Formula & Symmetry & Case & Theory & Remark & Result \\
\hline
ruthenium diboride & Pmmn, no. 59 & [001], [100] shear strain component = +1.5% & DFT (PBEsol) & - & density of states within about 0.2 eV of the Fermi energy 0.213 states/eV per atom; ΔE vs. the undeformed cell 0.604 meV/atom; shear stress τ 1.488 GPa \\
A15 Mo3Ir & - & +2% strain along [111], no Poisson relaxation & HSE12 & - & density of states within about 0.2 eV of the Fermi energy 0.712 states/eV per atom; ΔE vs. the undeformed cell 8.228 meV/atom; uniaxial stress σ (positive in tension) 8.319 GPa \\
Cr2MoVN4 & P3m1 & +0.8% biaxial strain in the (0001) plane & hybrid DFT (HSE06) & - & density of states within about 0.2 eV of the Fermi energy 0.335 states/eV per atom; ΔE vs. the undeformed cell 2.768 meV/atom; average in-plane stress (tensile positive) 6.227 GPa \\
GeSn6C & P3m1, no. 156 & +1.2% equibiaxial strain in (0001) & HSE03 & - & density of states within about 0.2 eV of the Fermi energy 0.230 states/eV per atom; ΔE vs. the undeformed cell 2.713 meV/atom; average in-plane stress (tensile positive) 1.198 GPa \\
Mg2ScSn & P4/mmm & - & rSCAN & - & density of states within about 0.2 eV of the Fermi energy 0.350 states/eV per atom; mean Fermi velocity ⟨v_F⟩ 6.799 10⁵ m/s \\
Ti6PdPt & Pm-3, no. 200 & +2.25% equibiaxial strain in (110) & HISS & - & density of states within about 0.2 eV of the Fermi energy 0.726 states/eV per atom; ΔE vs. the undeformed cell 8.234 meV/atom; average in-plane stress (tensile positive) 3.571 GPa \\
HfAg5 & P4/mmm & -1% biaxial strain in the (001) plane & mBEEF & - & density of states within about 0.2 eV of the Fermi energy 0.512 states/eV per atom; ΔE vs. the undeformed cell 1.674 meV/atom; average in-plane stress (tensile positive) -1.206 GPa \\
Fr2WOCl5 & I4mm, no. 107 & - & DFT (PBEsol) & doubtful: the average over energy may be far from the value at the Fermi level itself, and can even change the other way & density of states within about 0.2 eV of the Fermi energy 0.483 states/eV per atom \\
VMoSi2 & Pmm2, no. 25 & lattice parameters set to TiMoSi2 values & DFT-LDA & - & density of states within about 0.2 eV of the Fermi energy 0.743 states/eV per atom; mean Fermi velocity ⟨v_F⟩ 4.133 10⁵ m/s \\
Pt5Ag & Cmmm, no. 65 & lattice parameters set to Pt5Cu values & DFT (PBEsol) & - & density of states within about 0.2 eV of the Fermi energy 1.064 states/eV per atom \\
AgCu & I41/amd & - & hybrid DFT (HSE06) & - & density of states within about 0.2 eV of the Fermi energy 0.225 states/eV per atom; mean Fermi velocity ⟨v_F⟩ 14.99 10⁵ m/s \\
Zr2Sn & I4/mcm, no. 140 & - & AM05 & - & density of states within about 0.2 eV of the Fermi energy 0.505 states/eV per atom \\